Calculated properties

Q: What does PBEsol give for CeLuGa2O6 [R32] (remark: doubtful: the cell and its end members may not have kept one structure)?
A: The energy of mixing from CeGaO3 and LuGaO3 in the R-3c structure is 11.63 meV/atom.

Task: estimate the r²SCAN result for Pt substituting for Pd (site 3 of 7) in Pd13Cu3 [Amm2] (1 in 26).
Answer: substitution energy -0.16 eV

Q: What does WC give for TlKS [Pnma]?
A: The computed band gap is 1.20 eV.

Task: estimate the HSE06 result for Sb substituting for Si in PtGaSi [F-43m] (1 in 8).
Answer: substitution energy 0.25 eV